{"compound": "Tb2CoGa8", "space_group": "P4/mmm, #123", "system": "(113) face, terminated by 2 Ga, with TbGa beneath", "method": "r2SCAN meta-GGA", "γ_surf [J/m^2]": 1.14}
{"compound": "Sc3Rh4Cu", "space_group": "R-3m", "system": "(10-11) surface, ending in half a plane of Cu over Rh", "method": "r2SCAN meta-GGA", "γ_surf [J/m^2]": 2.01}
{"compound": "K2PbO2", "space_group": "P-1, #2", "system": "(010) face, Pb-terminated, with K beneath", "method": "r2SCAN meta-GGA", "γ_surf [J/m^2]": 0.26}
{"compound": "Po", "space_group": "Pm-3m, #221", "system": "(210) face, terminated by a half-occupied layer of Po, with Po beneath", "method": "r2SCAN+rVV10", "γ_surf [J/m^2]": 0.41}
{"compound": "AgC6F5", "space_group": "Cmcm", "system": "(100) surface, ending in 2 F over 2 C", "method": "r2SCAN+rVV10", "γ_surf [J/m^2]": 0.15}
{"compound": "CuBi", "space_group": "Pmma, #51", "system": "(001) face, Bi-terminated, with Bi and Cu beneath", "method": "r2SCAN+rVV10", "γ_surf [J/m^2]": 0.24}
{"compound": "C40 HfSn2", "system": "(11-21) face, HfSn2-terminated, with HfSn2 and HfSn2 beneath", "method": "r2SCAN meta-GGA", "γ_surf [J/m^2]": 1.11}
{"compound": "KCu4As2", "space_group": "R-3m, #166", "system": "(0001) face, terminated by a half-occupied layer of K, with As beneath", "method": "r2SCAN meta-GGA", "γ_surf [J/m^2]": 0.51}
{"compound": "NaLa6OsI12", "space_group": "R-3, #148", "system": "(11-20) face, I-terminated, with I beneath", "method": "r2SCAN+rVV10", "γ_surf [J/m^2]": 0.20}
{"compound": "C2H7N4NaO2", "space_group": "Pnma, #62", "system": "(110) face, terminated by H (out of H4N4), with H (out of NaCHO2), C (out of CHN2), a half-occupied layer of H, HN2 (out of CHN2), NaCO2 (out of NaCHO2), H, H3N4 (out of H4N4) and H beneath", "method": "r2SCAN+rVV10", "γ_surf [J/m^2]": 0.30}
{"compound": "α-GaF3", "system": "(11-20) face, terminated by a half-occupied layer of F, with a half-occupied layer of F and F beneath", "method": "r2SCAN meta-GGA", "γ_surf [J/m^2]": 0.86}
{"compound": "Bi3InS6", "space_group": "Cmc21", "system": "(110) surface, ending in S over Bi", "method": "r2SCAN+rVV10", "γ_surf [J/m^2]": 0.38}
{"compound": "skippenite (Bi2TeSe2)", "space_group": "R-3m", "system": "(01-111) surface, ending in Se over Bi and Te", "method": "r2SCAN+rVV10", "γ_surf [J/m^2]": 0.34}
{"compound": "V5Te4", "space_group": "C2/m, #12", "system": "(100) face, Te-terminated, with V beneath", "method": "r2SCAN meta-GGA", "γ_surf [J/m^2]": 0.42}
{"compound": "NASICON-type CaTi4(PO4)6", "system": "(0001) face, Ti-terminated, with 3 O beneath", "method": "r2SCAN meta-GGA", "γ_surf [J/m^2]": 0.77}
{"compound": "Na6CoSe4", "space_group": "P63mc", "system": "(10-10) surface, ending in Na over 2 Na", "method": "r2SCAN meta-GGA", "γ_surf [J/m^2]": 0.33}
{"compound": "Fe2CoAl", "space_group": "Immm, #71", "system": "(112) face, Fe2CoAl-terminated, with Fe2CoAl beneath", "method": "r2SCAN meta-GGA", "γ_surf [J/m^2]": 2.26}
{"compound": "Ba2Ag4In3Sn", "space_group": "P-4m2", "system": "(112) surface, ending in In over Ag", "method": "r2SCAN meta-GGA", "γ_surf [J/m^2]": 0.63}
{"compound": "BaZn3(BO3)2F2", "space_group": "P-3", "system": "(10-10) surface, ending in ZnF (out of ZnBF) over O, B (out of ZnBF) and O", "method": "r2SCAN meta-GGA", "γ_surf [J/m^2]": 1.06}
{"compound": "YVO4", "space_group": "Cmcm, #63", "system": "(010) face, terminated by a half-occupied layer of Y, with 2 O beneath", "method": "r2SCAN meta-GGA", "γ_surf [J/m^2]": 0.87}
{"compound": "TeOF2", "space_group": "P2_1, #4", "system": "(10-1) face, F-terminated, with F, 2 Te and O beneath", "method": "r2SCAN meta-GGA", "γ_surf [J/m^2]": 0.18}
{"compound": "YCuSi", "space_group": "P6_3/mmc, #194", "system": "(0001) face, terminated by a half-occupied layer of Y, with CuSi beneath", "method": "r2SCAN meta-GGA", "γ_surf [J/m^2]": 1.72}
{"compound": "beta-Ag8SnSe6", "system": "(110) face, Se-terminated, with Ag, Ag and Ag beneath", "method": "r2SCAN meta-GGA", "γ_surf [J/m^2]": 0.25}
{"compound": "C13H13AgN4O3S", "space_group": "P-1, #2", "system": "(-111) face, terminated by a half-occupied layer of H, with CH beneath", "method": "r2SCAN+rVV10", "γ_surf [J/m^2]": 0.16}